With DFT-PBEsol, we obtain for K2PbHfSe4 (No. 10) a volume of 28.1 Å3/atom.
With HSE06+D3, we obtain for ZrS2 (No. 186) ((0001) in-plane biaxial strain of -1%) a volume of 23.1 Å3/atom.
With rev-vdW-DF2, we obtain for MoH3F3 (No. 160) (P = 8 GPa) a volume of 7.8 Å3/atom.
Calculations on CSe2 (No. 136) with r2SCAN+rVV10 yield a volume of 30.4 Å3/atom.